* Fm-3m ZrN(100) on P-4m2 CdZnTe2(001) [zincblende (100)]: r2SCAN+rVV10 with HSE06 band edges (remark: this method failed a lab check: a barrier's change between two metals on one substrate) barrier height Φ_Bn -0.03 eV, barrier height Φ_Bp 1.56 eV
* MnIr(110) [P4/mmm] deposited on KMgH3(110) [Pm-3m]: r2SCAN+rVV10 with HSE06 band edges (remark: this method failed a lab check: a barrier's change between two metals on one substrate) barrier height Φ_Bn 0.94 eV, barrier height Φ_Bp 2.68 eV